First-principles data

[r²SCAN+rVV10 + harmonic transition-state theory on rescaled rev-vdW-DF2 geometries and vibrations] H out-diffusion at the Si/Ti-terminated TiSi(210) surface, axes b < c < a, the most weakly bound atom of an adsorbed layer of 10.3 H atoms/nm² (10 per cell), with the others left on the surface, from its most stable site up to 2.15 Å deep to that on the surface, no tunneling (remark: not checked against measurements; the saddle leads to a state with another adatom moved): rate constant at 200 °C expressed as log₁₀(k/s⁻¹) = 6.0, rate constant at 300 °C expressed as log₁₀(k/s⁻¹) = 7.2, rate constant at 400 °C expressed as log₁₀(k/s⁻¹) = 8.1
[r²SCAN+rVV10 + harmonic transition-state theory on rescaled rev-vdW-DF2 geometries and vibrations] nitrogen ingress at the Al/Ni-terminated (110) face of NiAl, adsorbed nitrogen at 10.0 atoms per nm² (7 per cell), only the most loosely bound atom leaving the adlayer, from its most favorable surface site to its most favorable site at most 2.15 Å below the surface (remark: not checked against measurements; the layer reconstructs the surface, and other reconstructions may be lower; metastable, as a structure with a displaced host atom lies over 1 eV lower): rate constant at 200 °C expressed as log₁₀(k/s⁻¹) = -6.0, rate constant at 300 °C expressed as log₁₀(k/s⁻¹) = -2.7, rate constant at 400 °C expressed as log₁₀(k/s⁻¹) = -0.4
[transition-state theory on r²SCAN+rVV10] amorphous SiO2 with one OH group to six Si (modelled as Si36O75H6), reaction Si-O + CH3OH → Si-OCH3 + H-O of one molecule with one Si-O bond, at one 1.61 Å bond picked for a low product, with the attacked Si bonded to 4 O, and the leaving O to 2 Si at an angle of 141° to the bond (remark: not checked against measurements; the glass is a bond-switching model; may be several orders of magnitude too high; no tunnelling or back reaction): lg k at 25 °C (rate constant k in s⁻¹, reactant molecule already beside the bond) = 0.5, log10 per-bond rate (s⁻¹, equilibrated with 1 bar of gas, 25 °C) = -4.5
[r²SCAN+rVV10 + harmonic transition-state theory on rescaled rev-vdW-DF2 geometries and vibrations] chlorine ingress at the Al/Rh-terminated (110) face of RhAl, 1.3 Cl per nm², inward diffusion, most stable site on the surface to most stable site at 2.15–4.3 Å depth (remark: not checked against measurements; the saddle leads to a state with a displaced host atom): rate constant at 200 °C expressed as log₁₀(k/s⁻¹) = -84.0, rate constant at 300 °C expressed as log₁₀(k/s⁻¹) = -67.2, rate constant at 400 °C expressed as log₁₀(k/s⁻¹) = -55.5